Computed values

When H-covered 4H-SiC(11-20) (bare starting surface, 7.5 H nm⁻²) (in-plane supercell area: 1.07 nm2) is calculated with r²SCAN+rVV10 (remark: from a provisional projection), the average H–C ICOHP of added H bonded to 1 C is -7.99 eV and the mean H-C bond order (ICOBI) for added H bonded to 1 C is 0.90.